First-principles data

compound  symmetry  system  method  remark  result
amorphous indium gallium zinc oxide with an atomic ratio of In:Ga:Zn = 4:2:3  -  O atom (bonded to 2 In and 2 Zn; 3.75 Å from the defect) at interstitial H (charge -1; as a hydroxyl; nearest metals Ga at 2.4 Å, Zn at 2.5 Å, Ga at 2.8 Å, Ga at 2.9 Å and In at 3.0 Å)  LAK on r2SCAN geometries  such values missed their lab check; a learned potential made the glass; it may ionize in a larger cell; metals trap two of the electrons, and in HSE06 such forms are almost never as stable as charge +1; includes a lasting rearrangement of the glass  ¹⁷O quadrupole coupling constant (C_Q) 2.29 MHz
regular Si-Si bond with added H and Cl near the interface of SiO2 on Si(001) (model 2)  -  1.9 Å deep in Si, measured from interface 1  r2SCAN  one site in one model; not checked against measurements  binding energy (positive if bound) relative to a free H atom and a free Cl atom (charge +2 before and after) 4.61 eV; binding energy (positive if bound) relative to a free H atom and a free Cl atom (charge +1 before and after) 4.84 eV; binding energy (positive if bound) relative to a free H atom and a free Cl atom (charge 0 before and after) 4.91 eV; binding energy (positive if bound) relative to a free H atom and a free Cl atom (Fermi level at the VBM of Si) 4.91 eV; binding energy (positive if bound) relative to a free H atom and a free Cl atom (Fermi level at mid-gap of Si) 4.91 eV; binding energy (positive if bound) relative to a free H atom and a free Cl atom (Fermi level at the CBM of Si) 4.91 eV
gaseous PMe2(OSiMe3)  -  name: dimethyl(trimethylsiloxy)phosphine  ωB97X-D3(BJ)  -  zero-point vibrational energy 5.235 eV
ruthenium aluminide (RuAl)  Pm$\bar{3}$m  freestanding (100) thin film (t = 0.75 nm), conduction along [010] at 300 K, ordered array of 5.6 nitrogen adatoms per nm² on the upper face of 5 atomic layers ending in aluminum on both sides  r2SCAN  not checked against measurements; the adsorbed layer is unstable against desorbing as molecules  width-normalised ballistic conductance for a chemical potential shift of -0.2 eV 7.55 G₀/nm; width-normalised ballistic conductance for a chemical potential shift of -0.1 eV 6.99 G₀/nm; width-normalised ballistic conductance for a chemical potential shift of +0.1 eV 6.05 G₀/nm; width-normalised ballistic conductance for a chemical potential shift of +0.2 eV 5.54 G₀/nm
a-SiO$_{2}$ with OH:Si = 1:6 (Si$_{36}$O$_{75}$H$_{6}$ cell)  -  reaction Si-O + H2O → Si-OH + H-O of one molecule with one Si-O bond, for one 1.63 Å Si–O bond chosen for its low-energy transition state, attacked Si coordinated by 4 O, leaving O by 2 Si, Si–O–Si angle 138°  r2SCAN+rVV10  barely checked against measurements; the glass is a bond-switching model; probably about 0.2 eV too low, to judge by coupled cluster on molecules  E(TS) − E(free molecule) − E(empty glass) 0.31 eV; energy barrier relative to the most stable pre-reaction complex at the bond 0.74 eV
wz-AlN:Zn,Zr with 16.7% Zn and 16.7% Zr as percentages of all cation sites  -  zero external stress, random alloy modelled by one Al$_{32}$Zn$_{8}$Zr$_{8}$N$_{48}$ SQS  PBEsol  the same calculation in r2SCAN+rVV10 missed its lab check  ε∞ (E ⊥ c) 5.75; ε∞ (E ∥ c) 5.99
MgAlSi  Pnma  -  PBEsol + Boltzmann transport  the same calculation in r2SCAN missed its lab check  EMFP at 295 K, ∥ a (ρλ product / phonon-limited resistivity) 11.0 nm; phonon-limited electron mean free path at 295 K along the b axis, calculated as ρλ divided by the phonon-limited resistivity 12.9 nm; λ$_{c}$ at 295 K, electron mean free path from (ρλ)_c/ρ$_{ph}$,c 12.4 nm; current-weighted electron mean free path along the a axis at 295 K 12.0 nm; current-weighted electron MFP along b at 295 K 13.7 nm; current-weighted average electronic mean free path in the c direction at 295 K 13.6 nm
SiOCH, modeled as methylated amorphous SiO$_{2}$ with 2.8 Si-CH$_{3}$ and 1.4 OH per nm²  -  H2 adsorbed on a full inhibitor layer of methanesulfonic acid (bound by MeSO3H + OH* → CH3SO3* + H2O; 0.7 per nm²), 1.45 nm² supercell  transition-state theory on rev-vdW-DF2//r2SCAN+rVV10  r2SCAN+rVV10 missed its lab check on layers' densities and losses; one patch of a glass that a learned potential made; the slab may have a lower form  k$_{B}$ T² d ln k$_{des}$/dT for molecular desorption at 250 °C 0.01 eV; log10 of the first-order rate constant for molecular desorption in s⁻¹ at 150 °C 11.9; log10 of the first-order rate constant for molecular desorption in s⁻¹ at 250 °C 11.9; log10 of the first-order rate constant for molecular desorption in s⁻¹ at 350 °C 11.9; log10 of the first-order rate constant for molecular desorption in s⁻¹ at 450 °C 11.9
gas-phase dissociation TaCl4(SMe) → TaCl4 + SMe  -  -  PBE0-D3(BJ)//ωB97X-D3(BJ)  not checked against measurements  BDE at 0 K 2.74 eV
diruthenium phosphide (Ru$_{2}$P)  Pnma  after r2SCAN structural relaxation, unit cell with b < a < c  r2SCAN  -  G/A (ballistic) across (111) 0.354 ×10¹⁵ S/m²
H-terminated Si(100)-(2×1) with one H per dimer atom  -  reaction Si-H* + HfI4 → Si-HfI3* + HI (ligand exchange on a hydrogen-ended surface), 1.18 nm² surface cell  transition-state theory on HSE06-D3(BJ)//r2SCAN+rVV10  not checked against measurements  log10 of the rate coefficient in s⁻¹ for crossing the barrier out of the adsorbed state at 300 °C 0.8; log10 of the rate coefficient in s⁻¹ for crossing the barrier out of the adsorbed state at 400 °C 2.7
threefold-coordinated (sp²) amorphous BN  -  one N2 molecule, lowest-energy site in one cell, centered 3.23 Å from the nearest atom of the pristine glass, shortest contact N–B 3.07 Å  PBE0-D3(BJ) on r2SCAN+rVV10 geometries  not checked against measurements; the glass is a bond-switching model; for the intact gas, which may also react with the glass  gas insertion energy E$_{ins}$ (w.r.t. the free gas, negative for binding) -0.34 eV
amorphous indium gallium zinc oxide with an atomic ratio of In:Ga:Zn = 4:1:1  -  O atom (bonded to 2 In and 1 Ga; 3.12 Å from the defect) at interstitial H (charge -1; as a hydroxyl; nearest metals Zn at 2.3 Å, Ga at 2.5 Å, In at 2.5 Å, Zn at 2.7 Å and Ga at 2.8 Å)  r2SCAN  not checked against measurements; a learned potential made the glass; it may ionize in a larger cell; metals trap two of the electrons, and in HSE06 such forms are almost never as stable as charge +1; without the cell's charged background, about 0.2 eV higher per unit of positive charge; with the core hole its sign may differ  initial-state contribution to the O 1s binding energy shift from the average over O atoms in the defect-free film 0.19 eV; O 1s binding energy shift in the initial-state approximation, relative to the same atom without the defect 0.01 eV
Mo(CH2CHCH2)Cp(CO) adsorbed on Mo(110)  -  -  rev-vdW-DF2  this method missed its lab check; some starts fell apart, so it may be short-lived  formation energy (reference phases: Mo(s), CH$_{4}$(g), H$_{2}$O(g), H$_{2}$(g)) 6.53 eV
adsorbed H$_{2}$O on Al-terminated θ-CuAl$_{2}$(001)  -  -  RPBE//rev-vdW-DF2  the same calculation in rev-vdW-DF2 missed its lab check  adsorption energy E$_{ads}$ (negative = bound) -0.29 eV
In$_{2}$O$_{3}$ with an amorphous structure  -  In atom (with a share of the trapped electrons; neighbours O at 2.10, 2.16 and 2.19 Å; nearest metal In at 2.85 Å; 3.41 Å from the defect) at interstitial H (charge -1; as a hydroxyl; nearest metals In at 2.7 Å, In at 2.8 Å, In at 2.9 Å, In at 3.0 Å and In at 3.1 Å)  r2SCAN  not checked against measurements; a learned potential made the glass; it may ionize in a larger cell; metals trap two of the electrons, and in HSE06 such forms are almost never as stable as charge +1; without the cell's charged background, about 0.2 eV higher per unit of positive charge; with the core hole its sign may differ  initial-state contribution to the In 1s binding energy shift from the average over In atoms in the defect-free film 0.60 eV; In 1s binding energy shift in the initial-state approximation, relative to the same atom without the defect 0.27 eV